Formula; System; Method; Remark; min. Ti-Si bond distance [Å]; Length of the longest titanium–silicon bond [Å]
clean C54-TiSi2(001); "surface Ti atom (bonded to 10 Si; 2.2 Å below the surface's top heavy atom; one of 4 alike)"; r2SCAN+rVV10; "the thin slab distorts; the surface is metastable, as it has a lower form"; 2.54; 2.80